Computed values

Compound  Space group  System  Method  Shear elastic modulus [GPa]  Elastic modulus [GPa]
Hf3MoN4  Pm-3m  no spin  r²SCAN  143  369
CdMgGe2P4  I-4  -  r²SCAN  37  95